DFT results

DFT (r2SCAN) run on Cr2Pd4Cu3 [C2/m] finished: mean Bader atomic volume of chromium = 10.7 Å³, mean Bader atomic volume of palladium = 16.5 Å³, mean Bader atomic volume of copper = 12.0 Å³
DFT (r2SCAN) run on AlTeS2 [R-3m] finished: mean Bader atomic volume of aluminum = 4.7 Å³, mean Bader atomic volume of tellurium = 30.4 Å³, mean Bader atomic volume of sulfur = 25.6 Å³
DFT (r2SCAN) run on Mg5Pd [Pmma] finished: mean Bader atomic volume of magnesium = 14.1 Å³, mean Bader atomic volume of palladium = 52.1 Å³
DFT (r2SCAN) run on V2IrB2 [Pnnm] finished: mean Bader atomic volume of vanadium = 8.6 Å³, mean Bader atomic volume of iridium = 17.1 Å³, mean Bader atomic volume of boron = 8.1 Å³